IrRh3 in Pmmm, (110) surface, 8.8 Å film
functional: LDA
calculated band gap: 0.00 eV

(110) Mg2MnGaN4 surface in Pmn21, film 8.5 angstroms in thickness
functional: PBEsol
calculated band gap: 0.21 eV

(100) TiCoPtGa surface in I-4m2, film 7.7 angstroms in thickness
functional: HSE06
calculated band gap: 0.00 eV

HfZr3O8 in P422
functional: HSE06
calculated band gap: 5.54 eV

(11-20) RbZnP surface in P-6m2, film 10.1 angstroms in thickness
functional: HISS+SOC
calculated band gap: 2.05 eV

(10-10) InGaO2 surface in R-3m, film 4.3 angstroms in thickness
functional: r2SCAN+D4
calculated band gap: 0.00 eV

(010) Mg2La3Au3Sn surface in Amm2, film 19.6 angstroms in thickness
functional: PBEsol
calculated band gap: 0.00 eV

CaAu2Al in R-3m
functional: rev-vdW-DF2
calculated band gap: 0.00 eV

SrInAlGe2 in P3m1
functional: HSE12s
calculated band gap: 0.00 eV

(0001) CrSi2-type NbGe2 surface, film 6.8 angstroms in thickness
functional: PBEsol
calculated band gap: 0.00 eV
observed: bulk NbGe2 (CrSi2 type, P6222): band gap 0 eV (metallic, no gap)

(100) SrRuZnP surface in P4/nmm, film 11.8 angstroms in thickness
functional: r2SCAN+D3(BJ)-ATM
calculated band gap: 0.00 eV

Sc4C2SbTe in P-6m2, (11-20) surface, 3.4 Å film
functional: PBEsol
calculated band gap: 0.00 eV

(110) Ca3Pt4Ga2 surface in C2/m, film 7.8 angstroms in thickness
functional: HSEsol
calculated band gap: 0.00 eV

(10-10) Zn3S2Se surface in P31m, film 17.3 angstroms in thickness
functional: HSE06
calculated band gap: 3.17 eV

Zr4GaSi, (101) film, ~8 Å thick, indexed on the ordered crystal's axes, outermost Ga replaced by Cd
functional: HSE06
calculated band gap: 0.00 eV

(100) Ni3Ge surface in I4/mmm, film 9.0 angstroms in thickness
functional: HSE06
calculated band gap: 0.00 eV

(110) Al3PAs2 surface in Cmc21, film 11.9 angstroms in thickness
functional: HSE06
calculated band gap: 2.41 eV

HgZnTe2 in I-42d, (110) surface, 6.7 Å film
functional: HSE06
calculated band gap: 1.94 eV

Cu2ZnSiO4 in C2/m, (010) surface, 4.2 Å film
functional: HSE12
calculated band gap: 2.02 eV

(110) Ti3Fe4Ga surface in P4/mmm, film 10.3 angstroms in thickness
functional: PBEsol
calculated band gap: 0.00 eV

Au5Ag, (10-10) film, ~9 Å thick ({11-20} of the parent hexagonal lattice)
functional: HSE06
calculated band gap: 0.00 eV

(10-10) ScRh4Ga3 surface in R-3m, film 3.7 angstroms in thickness
functional: r2SCAN
calculated band gap: 0.00 eV

CoNiCu3 in Cm
functional: HSE06
calculated band gap: 0.00 eV

(110) Au2Ag7Ga2 surface in C2/m, film 9.3 angstroms in thickness
functional: HISS
calculated band gap: 0.00 eV

Ni6Zn2Ge, (10-10) film, thickness ≈ 12 Å, indices referred to the ordered cell
functional: HSE06
calculated band gap: 0.00 eV

(001) LaIr4Ge6 surface in I-42m, film 8.9 angstroms in thickness
functional: HSE06
calculated band gap: 0.00 eV

(010) Zr2TiGeO8 surface in Imm2, film 9.9 angstroms in thickness
functional: LDA
calculated band gap: 1.70 eV

(100) α-Mg2C3 surface, film 15.8 angstroms in thickness
functional: HSE12s
calculated band gap: 2.08 eV

MgSc5Ni6 in Immm
functional: HSEsol
calculated band gap: 0.00 eV

InNbO3 in R-3, sheet, thickness of 2 layers
functional: HSE12
calculated band gap: 1.52 eV

(001) Pd2Ni2Zn3 surface in R-3m, film 12.0 angstroms in thickness
functional: PBEsol
calculated band gap: 0.00 eV

Co3B in I-42m
functional: HISS
calculated band gap: 0.00 eV
observed: Co3B (Pnma): band gap 0 eV (a metal, no gap)